Computed values

r2SCAN with independent particles and HSE06's gap, where absorption reaches 1 per μm predicts that Li3NbS4 in P-43m (remark: by direct transitions alone, 0.33 eV above the indirect gap) has a photon energy at which the absorption coefficient reaches 1 μm⁻¹ of 3.61 eV.
r2SCAN with independent particles and HSE06's gap, where absorption reaches 1 per μm predicts that caesium trifluoride in Cmcm has a photon energy at which the absorption coefficient reaches 1 μm⁻¹ of 4.24 eV.
r2SCAN+rVV10 with independent particles and HSE06's gap, where absorption reaches 1 per μm predicts that CuSe3Br in Pmna (remark: by direct transitions alone, 0.53 eV above the indirect gap) has a photon energy at which the absorption coefficient reaches 1 μm⁻¹ of 2.36 eV.
PBEsol with independent particles and HSE06's gap, where absorption reaches 1 per μm gives LuAgMgS3 in R3m (gap: HSE06, wavelength: 589, thickness: 500) (remark: by direct transitions alone, 0.90 eV above the indirect gap) a photon energy at which the absorption coefficient reaches 1 μm⁻¹ of 2.87 eV.